Calculated properties

α-Ga₂O₃:Ce (R-3c) with Ce_Ga on 6.25% of Ga sites, 2.6×10²¹ cm⁻³, periodic dopants in the neutral charge state, lattice vectors of the r2SCAN-relaxed undoped host, spin-orbit effects omitted by HSE06 on r²SCAN geometries (remark: not checked against measurements; the valence band edge is ill-defined) → theoretical mean energy of the majority-spin Ce f level in the gap (above the valence band edge) 3.72 eV, theoretical bottom of the majority-spin Ce f level in the gap (above the valence band edge) 3.71 eV, theoretical top of the majority-spin Ce f level in the gap (above the valence band edge) 3.72 eV, filling of the majority-spin Ce f level in the gap 100 %, share on Ce of the majority-spin Ce f level in the gap 98 %